First-principles data

We ran PBE on Ti2Ir (space group I4/mmm) and found that its formation energy is -0.71 eV per atom.
We ran PBE on Th2Hg (space group I4/mcm, No. 140) and found that its net magnetization is 0.00 μB/atom.
When sodium-doped ZnO with a dopant concentration of 10^15.5 cm⁻³, annealed at 750 °C after growth at 750 °C, an anion share of 1 and a hydrogen partial pressure of 10^0 bar is calculated with r2SCAN (remark: hydrogen from H2 or its compound with the anion, whichever gives it the lower chemical potential; an upper limit), the log10 of the number of compensating elementary charges per cm³ is 12.
When the (111) surface of WAlB (space group Cmcm) is calculated with r2SCAN+rVV10, the vacuum work function is 4.48 eV.
When niobium-doped WSe2 with a dopant concentration of 10^20.65 cm⁻³, annealed at 475 °C after growth at 1100 °C, an anion share of 0.62 and a hydrogen partial pressure of 10^−1.5 bar is calculated with HSE06 with charged-cell correction, the acceptor binding energy is 0.139 eV.
We ran r2SCAN on Ti2Hg2C (space group P-3m1) and found that its formation energy is -0.56 eV per atom.
We ran r2SCAN on MgZrN2 (space group R-3m, No. 166) and found that its formation energy is -1.61 eV per atom.
When SnSi10N12 (space group I-43m, No. 217) is calculated with r2SCAN, the formation energy is -1.09 eV per atom.